Computed values

1. SrPd$_{3}$Zn$_{2}$ in P6/mmm, no. 191: DFT (r2SCAN) magnetic moment per atom 0.00 μB/atom
2. rutile tin dioxide: HSE06+D3 magnetic moment per atom 0.00 μB/atom